First-principles data

1. loss of one H atom from adsorbed CHOH to the Ru(10-11) surface, leaving COH* and H*: r2SCAN+rVV10//rev-vdW-DF2 (remark: the same calculation in rev-vdW-DF2 missed its lab check) activation barrier from the adsorbed reactant 0.05 eV
2. Mo(PF2)(PF3)(a) → Mo(PF3)(a) + PF2(a) on the molybdenum (110) surface: rev-vdW-DF2 (remark: this method missed its lab check) activation barrier from the adsorbed reactant 0.26 eV
3. loss of one H atom from adsorbed NH2NH to the Rh(111) surface, leaving NHNH* and H*: RPBE//rev-vdW-DF2 activation barrier from the adsorbed reactant 1.11 eV
4. reaction cyclo[C(CH2CH3)CH2CH2CHCH]* → EtCpH* + H* on Ir(211), EtCpH: 1-ethylcyclopentadiene: r2SCAN+rVV10//rev-vdW-DF2 (remark: the same calculation in rev-vdW-DF2 missed its lab check) activation barrier from the adsorbed reactant 0.10 eV
5. formation of SiHBr2* and an adsorbed bromine atom from SiHBr3* on silicon-terminated C49-type TiSi2(021) (Miller indices for a < c < b): RPBE//rev-vdW-DF2 (remark: the saddle is mainly another motion than the bond's breaking; further bonds break past the saddle; the reactant is unbound in this method, so this means little) activation barrier from the adsorbed reactant 0.49 eV